Calculated properties

Q: What does r²SCAN+rVV10 give for a random alloy of HfS1.481Te0.519 (P-3m1)?
A: The mixing energy is 19.9 meV/atom, the interaction parameter is 0.156 eV per shared site, the density is 6.38 g/cm³ and the volume above Vegard's law is 4.0 %.

Q: What does r2SCAN give for a random solid solution of (GaxY1−x)2Se3 (x = 0.875) (Cc) (remark: The cell didn't keep the structure that is given, since its atoms moved up to 1.1 Å from their sites, so its values are those of a distorted form)?
A: The mixing energy is 17.9 meV/atom, the interaction parameter is 0.409 eV per shared site, the density is 4.82 g/cm³ and the volume above Vegard's law is -1.8 %.